Computed values

| Formula | Symmetry | System | Theory | Remark | Result |
|---|---|---|---|---|---|
| α-cristobalite SiO2(101) with 4.9 single silanols per nm² | - | O atom (in C2H7HfO3Zn; bonded to Zn and Hf; accepting an H bond from O) of the adsorbed product of the step Hf-O-H* + ZnEt2 → Hf-O-ZnEt* + C2H6 (earlier: HfCl4 binds at O-H and loses Cl as HCl, then H2O replaces the grafted group's Cl with OH, releasing HCl (three times)), coverage 0.61 per nm² | r2SCAN+rVV10 | the product may have lower forms | r(O-Zn) 1.86 Å; r(O-Hf) 1.96 Å; H-bond distance as acceptor, measured to the H on the donor O 1.60 Å; height relative to the topmost heavy atom of the surface before adsorption 1.1 Å |
| tetragonal rutile SnO2 | - | V(Sn) center, charge -4, atom: O with 2 Sn at 1.92 to 1.95 Å, 2.2 Å from the defect | HSE06 ΔSCF on r2SCAN geometries | such values missed their lab check | O 1s core-level binding energy shift from the defect-free crystal -2.97 eV |
| Mo(110) + 0.9 F nm⁻² (terrace) | - | etch step *MoOF + *F → MoOF2(g) (the Mo is an adatom, and takes F from the terrace), 1.12 nm² slab cell | rev-vdW-DF2//r2SCAN+rVV10 | not checked against measurements; the open-shell product is less sure | largest cumulative energy rise from any state to a later one on the reaction and desorption pathway 4.86 eV |
| Al2La | Fd-3m, No. 227 | 0.2 atomic percent excess aluminum | r2SCAN + transition-state theory with r2SCAN vibrations | this method missed its lab check on diffusion in compounds; a lower path may exist | activation energy for net-transport (not tracer) diffusion of La at 300 °C 0.87 eV; log10 of the mass-transport (non-tracer) diffusion coefficient of La in cm²/s at 100 °C -17.0; log10 of the mass-transport (non-tracer) diffusion coefficient of La in cm²/s at 300 °C -12.9; log10 of the mass-transport (non-tracer) diffusion coefficient of La in cm²/s at 400 °C -11.8; D_0 of La for net transport (not tracer diffusion) 5e-06 cm²/s; activation volume for net-transport (non-tracer) diffusion of La 1.15 atomic volumes |
| clean (0001)-oriented α-Al2O3 surface | - | C atom (in C5H7O2; bonded to H and 2 C) of reacted acetylacetone (enol) (split into C5H7O2 (on Al) and H (on O)), adsorbed at a surface density of 0.73 × 10¹⁴ per cm² | r2SCAN on r2SCAN+rVV10 geometries | other products may be lower | Bader charge on C in the ground state 0.12 e; atoms-in-molecules (AIM) charge on C with the core vacancy present and its charge counted -1.22 e; number of electrons gained by the adsorbate on core-hole formation from Bader analysis, which overestimates the charge transfer 0.12 |
| product complex of the gas-phase silylation TiCpCl3 + SiH4 → Ti(SiH3)Cl3 + CpH | - | calculated as a singlet | PBE0-D3(BJ)//ωB97X-D3(BJ) | not checked against measurements | relative enthalpy ΔH at 298 K (isolated reactants taken as zero) 150.4 kJ/mol |
| hydroxylated m-HfO2(-111) with terminal and bridging OH coverages of 2.3 and 2.3 nm⁻² | - | O atom (bonded to P, and to Hf of the surface) of intact adsorbed BuPO3H2, adsorbed at a surface density of 0.76 × 10¹⁴ per cm² | r2SCAN on r2SCAN+rVV10 geometries | at best metastable, as a reacted form is lower | Bader charge on O in the ground state -1.50 e; atoms-in-molecules (AIM) charge on O with the core vacancy present and its charge counted -0.86 e; number of electrons gained by the adsorbate on core-hole formation from Bader analysis, which overestimates the charge transfer 0.17 |
| amorphous In-Ga-Zn oxide (In:Ga:Zn = 3:2:1) | - | O atom (bonded to 1 In, 1 Ga and 1 Zn at 1.85 to 2.16 Å) (the higher in coupling of 2 such), defect-free, quenched sample 1 | HSE06 on r2SCAN geometries | such values missed their lab check; a learned potential made the glass | ¹⁷O quadrupolar coupling constant C_Q 6.08 MHz |